Computed values

Q: What does DD-PBE0 on HSE06 geometries give for Al on Mg's site next to a vacancy of Mg in MgO (Fm-3m) (charge 0, spin 1/2, about Cs symmetry, nucleus: Mg with 6 O at 2.04 to 2.14 Å, 2.14 Å from the atom with the most spin, mean of 2 alike) (remark: HSE06, which gave the structure, may spread the hole too far; its structure isn't quite that of the measured centre; the isotropic part lacks core polarization)?
A: The isotropic ²⁵Mg hyperfine coupling a is 1.99 MHz and the axial ²⁵Mg hyperfine coupling b (A∥ = a + 2b) is -0.25 MHz.

Q: What does RPBE give for BAs (F-43m) (under a constant hydrostatic pressure of 8 GPa, in tension along [100], other stresses relaxed, stress and strain counted from the hydrostatic state) (remark: not checked against measurements)?
A: The ideal tensile strength (first peak of the true stress) is 55.7 GPa and the engineering tensile strain at the peak stress is 30 %.

Task: estimate the hybrid DFT (HSE06) result for a substitutional chlorine impurity (Cl_O) in amorphous InGaZnO$_4$ prepared by melt quenching at 270 K/ps (O site originally coordinated by Ga (1.84 Å), two Zn (2.05 and 2.18 Å) and In (2.14 Å)) (remark: a learned potential made the glass; not checked against measurements; one site in one model; includes a lasting rearrangement of the glass).
Answer: Fermi level, counted upwards from the conduction band minimum, at which the ion takes two electrons and parts into a neutral O vacancy and a distant ion (charge +1) 0.34 eV

Q: What does RPBE//r2SCAN+rVV10 give for a neutral Sb atom on N's site in H-covered GaN(0001)-2×2 with N adatoms (1.05 nm² cell) (remark: r2SCAN+rVV10 missed its lab check; includes a rearrangement of the surface)?
A: The segregation energy from the sixth atomic layer to an adatom's place (negative if favourable) is -5.72 eV, the segregation energy from the sixth atomic layer to the second atomic layer (negative if favourable) is -6.53 eV and the segregation energy from the sixth atomic layer to the fourth atomic layer (negative if favourable) is -0.50 eV.

Task: estimate the rev-vdW-DF2 result for an ordered monolayer of the amine C18H39N (R-NH2 → RNH2*, R = octadecyl) on bare Ni(111) surface (remark: this kind of calculation missed its lab check).
Answer: packing density with the lowest energy per molecule (out of 3.85, 4.81 and 5.5) 3.85 molecules/nm²

Q: What does r2SCAN-D4/SMD//B3LYP-D4 with no outer waters give for the reaction [MoO$_4$]²⁻ + C$_6$H$_6$O ⇌ [MoO$_3$(C$_6$H$_5$O)(OH)]²⁻ in aqueous solution (ligand, in any protonation state: phenolate) (remark: not checked against measurements, and ωB97M-V/SMD's mean absolute error on binding constants is 9.3 log units)?
A: The log10 of the equilibrium constant at 25 °C is -6.7.

Q: What does DFT-PBEsol give for layered hexagonal phase of ZnO with a manganese cation fraction of 8.33%, constrained to stay flat (zero stress, one Zn$_{44}$Mn$_4$O$_{48}$ special quasirandom structure (SQS)) (remark: not checked against measurements)?
A: The lattice constant a is 3.422 Å and the lattice constant c is 4.487 Å.

Task: estimate the DFT (r2SCAN) result for Pt on La's site in cubic La2O3 (Ia-3) (on the 24d site with 6 O neighbours at a mean 2.45 Å).
Answer: distance from the Pt atom to its nearest neighbour, O (charge +1) 2.11 Å, displacement of the Pt atom from the lattice site (charge +1) 0.12 Å, distance from the Pt atom to its nearest neighbour, O (charge 0) 1.99 Å, displacement of the Pt atom from the lattice site (charge 0) 0.87 Å, distance from the Pt atom to its nearest neighbour, O (charge -1) 2.08 Å and displacement of the Pt atom from the lattice site (charge -1) 1.07 Å

Task: estimate the hybrid DFT (HSE06) result for a vacancy of O next to a vacancy of O in monoclinic HfO2 (P21/c) (on the O site with 4 Hf neighbours at a mean 2.20 Å and the O site with 3 Hf neighbours at a mean 2.08 Å, net spin 0 μB at charge +2 and 1 μB at charge +1, in a metastable form at charge +2) (remark: the pair isn't bound at some charges; such values missed their lab check).
Answer: emission width at 0 K (electron capture at charge +2) 0.44 eV

Task: estimate the DFT (r2SCAN) result for an O atom (bonded to 3 Ga; 3.31 Å from the defect) at an O vacancy holding two H (charge +2; as one H on metal and a hydroxyl; the missing O was bonded to 2 In and 1 Ga; nearest metals Ga at 1.9 Å, In at 2.3 Å, In at 2.4 Å, In at 3.4 Å and Ga at 3.5 Å) in amorphous In-Ga oxide (In:Ga = 1:2) (remark: not checked against measurements; a learned potential made the glass; includes a lasting rearrangement of the glass; without the cell's charged background, about 0.2 eV higher per unit of positive charge; with the core hole its sign may differ).
Answer: initial-state O 1s binding-energy shift (relative to its element's mean in the defect-free film) -0.28 eV and initial-state O 1s binding-energy shift (relative to the same atom without the defect) -0.05 eV

Q: What does hybrid DFT (HSE06) give for the boron-tin pair ($\mathrm{B_{C}}$–$\mathrm{Sn_{C}}$) in cubic diamond (C) (charge 0, spin 1/2, about C3v symmetry, nucleus: Sn with 6 C at 1.89 to 2.56 Å and 1 B at 1.94 Å, part of the defect, 1.94 Å from the atom with the most spin) (remark: the isotropic part lacks core polarization)?
A: The isotropic ¹¹⁹Sn hyperfine coupling a is -1465 MHz and the axial ¹¹⁹Sn hyperfine coupling b (A∥ = a + 2b) is -437 MHz.

Q: What does RPBE give for Si at the Ir/TaN coincidence phase boundary, (111) plane of Ir against the N-terminated (0001) plane of WC-type TaN (one solute per 1.02 nm² of interface, lattice-matched at 16:13 surface cells with a 13.9° twist, mismatch strain of 2.7% and 2.7% taken up by TaN) (remark: not checked against measurements; an idealized interface, with no sites tried inside the TaN)?
A: The segregation energy from a substitutional site in bulk Ir (negative if bound) (most stable site) is -1.42 eV.